With r²SCAN, we obtain for orthorhombic IrPtO₄ in Cmmm (remark: the magnetic order is undecided) a magnetic moment of 0.00 μB/atom.
With r²SCAN, we obtain for the (100) rock salt CaPo surface an ionization potential of 4.67 eV.
With r²SCAN, we obtain for RaTi2O5 in C2 a bulk modulus of 129 GPa.
With r2SCAN+rVV10, we obtain for orthorhombic Ba₆Sb₃O in Cmc2₁ a bulk modulus of 25 GPa.
With r²SCAN, we obtain for orthorhombic Ti₄CN₂ in Cmcm a volume of 10.6 Å³/atom.
Calculations on rhombohedral Sc₃Te₂S₂ in R3̄m (spin-orbit: if heavy) with the Boltzmann equation for a metal (r2SCAN, scaled by Ziman's formula, with PBEsol's spin-orbit correction) yield a phonon-limited resistivity at 77 K by Ziman's formula in r2SCAN, with any correction for spin-orbit coupling of 12.44 μΩ cm.
Calculations on Sc2Zr2N3 in C2/m with phonons alone in r2SCAN, at 300 K yield a mean free path of electrons at 300 K in r2SCAN, with any correction for spin-orbit coupling of 6.2 nm and a phonon-limited resistivity at 300 K of 39.07 μΩ cm.
With r2SCAN+rVV10, we obtain for orthorhombic Bi₂InAu₃ in Cmcm a shear modulus of 20 GPa and a Young's modulus of 56 GPa.
Calculations on Ca5ScO6 in C2/m with phonons alone in PBEsol, at 300 K yield a mean free path of electrons at 300 K of 11.0 nm.
Calculations on TiMoTc2 in Fm-3m with r²SCAN yield a spin polarisation of the current, negative for the minority spin of 0.00 %, a lowest plasma frequency of any direction of 4.26 eV, a highest plasma frequency of any direction of 4.26 eV, a resistivity times mean free path of 17.4 10⁻¹⁶ Ω m², a resistivity times mean free path, along the best axis of 17.4 10⁻¹⁶ Ω m² and a resistivity times mean free path, along the worst axis of 17.4 10⁻¹⁶ Ω m².
Calculations on CuTi2O5 in C2/c with r2SCAN+U yield a density of 4.68 g/cm³ and an energy above competing phases of 57 meV/atom.
With r2SCAN+rVV10, we obtain for hexagonal Pd₃Re in P6̄m2 a shear modulus of 80 GPa and a Young's modulus of 216 GPa.
With AMSET without the carriers' screening of phonons (r2SCAN's bands fitted to HSE06's, with spin-orbit coupling), we obtain for Ca4PBr5 in C2/m (temperature: 300, bands: hse06, carriers: electrons, doping: 19) a Seebeck coefficient with 10¹⁹ electrons per cm³ at 300 K by AMSET of -277 μV/K, a peak power factor with electrons at 300 K by AMSET of 3.1 μW/(cm K²), a peak power factor with electrons at 300 K by AMSET along the best axis of 4.1 μW/(cm K²), a ratio of the best axis's peak power factor with electrons at 300 K by AMSET to the worst axis's at that doping of 1.8 and a peak figure of merit with electrons at 300 K for an assumed lattice of 0.08.
With r²SCAN, we obtain for Co3Se8 in R-3 a shear modulus of 54 GPa and a Young's modulus of 133 GPa.
With r²SCAN, we obtain for Nb3Ni2Si in Fd-3m a spread of the superconducting gap over the Fermi surface in r2SCAN, with any correction for spin-orbit coupling of 37 %, a London penetration depth without defects in r2SCAN, with any correction for spin-orbit coupling of 156 nm, a coherence length without defects in r2SCAN, with any correction for spin-orbit coupling of 30 nm, a product of λ and the phonons' mean square energy in r2SCAN, with any correction for spin-orbit coupling of 215 meV² and a logarithmic mean energy of the phonons that couple of 14.1 meV.
With Boltzmann equation in the hybrid HSE06, with Mg's mass set to 65.4, we obtain for ilmenite-type MgGeO₃ in R3̄ (temperature: 300, grain: 20, mass of: Mg, mass: 65.4) a mean lattice thermal conductivity in grains of 20 nm at 300 K by the Boltzmann equation in HSE06, with one element's mass changed of 4.71 W/(m K).